Calculated properties

[HSE06 with spin–orbit coupling] Al2SiS (space group I-42d), n-type conduction: largest ratio of power factor to scattering time at 300 K = 5.0 ×10¹⁰ W/(m K² s), largest ratio of power factor to scattering time at 600 K = 18 ×10¹⁰ W/(m K² s), largest ratio of power factor to scattering time at 900 K = 35 ×10¹⁰ W/(m K² s)